Calculated properties

compound & symmetry & system & functional & remark & surface energy [J/m2] \\
\hline
(11$\bar{2}$) Ni$_{2}$Pd$_{13}$ surface & P$\bar{1}$, No. 2 & - & r2SCAN meta-GGA & - & 1.53 \\
(21$\bar{3}$0) Na$_{2}$HgSn surface & P6$_{3}$/mmc, No. 194 & - & r²SCAN+rVV10 & - & 0.55 \\
(10$\bar{1}$4) TlBiSe$_{2}$ surface & R$\bar{3}$m, No. 166 & - & r²SCAN+rVV10 & - & 0.38 \\
(110) NbO-type MoN surface & - & - & r2SCAN meta-GGA & - & 1.92 \\
(10$\bar{1}$7) Sb$_{2}$As$_{2}$Se$_{3}$ surface & R$\bar{3}$m, No. 166 & - & r²SCAN+rVV10 & - & 0.44 \\
(111) LiBa$_{2}$BrO$_{6}$ surface & Fm$\bar{3}$m, No. 225 & - & r2SCAN meta-GGA & - & 0.62 \\
(10$\bar{1}$1) HfN surface & R$\bar{3}$m, No. 166 & - & r2SCAN meta-GGA & - & 2.18 \\
(110) CaGeBi$_{2}$ surface & I$\bar{4}$2d, No. 122 & - & r²SCAN+rVV10 & - & 0.33 \\
(001) Cu$_{3}$GaIr$_{4}$Os$_{2}$Ta$_{2}$S$_{16}$ surface & I$\bar{4}$2m, No. 121 & - & r2SCAN meta-GGA & may be polar & 0.74 \\
(241) Fe$_{7}$Al surface & C2/m, No. 12 & - & r2SCAN meta-GGA & - & 2.37 \\
(10$\bar{1}$4) Mg$_{19}$P$_{2}$N$_{10}$Te surface & P6$_{3}$/mmc, No. 194 & - & r2SCAN meta-GGA & - & 1.42 \\
BaSb2O6 & P-31m & (10-11) surface & r2SCAN meta-GGA & - & 0.88 \\